Computed values

PBEsol on HSE06 geometries gives Re on Si's site in alpha-quartz SiO2 (space group P3221) (charge +1, spin 1, about C2 symmetry, nucleus: Si with 4 O at 1.59 to 1.66 Å, 3.24 Å from the atom with the most spin, mean of 2 alike) (remark: the isotropic part lacks core polarization) a Fermi-contact hyperfine coupling a for silicon-29 of -10.0 MHz and a ²⁹Si anisotropic hyperfine parameter b (with A∥ = a + 2b) of -1.07 MHz.
r2SCAN on HSE06 geometries predicts that aluminum at the silicon position neighboring boron at the silicon position in β-Si3N4 (space group #176) (charge -1, spin 1/2, about Cs symmetry, nucleus: Si with 4 N at 1.73 to 1.74 Å, 3.39 Å from the atom with the most spin, mean of 2 alike) (remark: the isotropic part lacks core polarization) has a Fermi-contact hyperfine coupling a for silicon-29 of 3.23 MHz and a ²⁹Si anisotropic hyperfine parameter b (with A∥ = a + 2b) of -0.49 MHz.
PBEsol on HSE06 geometries gives a substitutional gold dopant neighboring vanadium at an interstitial site in diamond cubic Si (charge +2, spin 1, about C2v symmetry, nucleus: Si with 3 Si at 2.35 to 2.39 Å, 1 V at 2.45 Å and 1 Au at 2.48 Å, 2.45 Å from the atom with the most spin, mean of 2 alike) (remark: the isotropic part lacks core polarization) a Fermi-contact hyperfine coupling a for silicon-29 of 15.9 MHz and a ²⁹Si anisotropic hyperfine parameter b (with A∥ = a + 2b) of 2.79 MHz.
DD-PBE0 on HSE06 geometries predicts that silicon at the aluminum position neighboring a missing aluminum atom in 2H-AlN (charge 0, spin 1, about C1 symmetry, nucleus: Si with 4 N at 1.69 to 1.80 Å, part of the defect, 5.01 Å from the atom with the most spin) (remark: the isotropic part lacks core polarization) has a Fermi-contact hyperfine coupling a for silicon-29 of 0.70 MHz and a ²⁹Si anisotropic hyperfine parameter b (with A∥ = a + 2b) of -0.20 MHz.